compound; space group; functional; remark; result
trigonal Mo2C; P-31m; r²SCAN; -; "CIE 1976 lightness 79; CIELAB a* (+ red, − green) 0.00; b* 2; chroma C* 2"
AgMn3Cl8; C2/m; r2SCAN+U+rVV10; -; enthalpy of formation -1.3 eV/atom
rhombohedral KGdO2; R-3m; r²SCAN; -; theoretical lowest direct bandgap 4.23 eV
monoclinic V5Te8; C2/m; r2SCAN+rVV10; metallic, and in good metals electrons carry most of the heat; "bulk-to-shear modulus ratio 1.55; vl 3.91 km/s; transverse sound velocity 2.30 km/s; Debye-averaged speed of sound 2.55 km/s; TD 260 K; minimum phonon thermal conductivity 0.56 W/mK"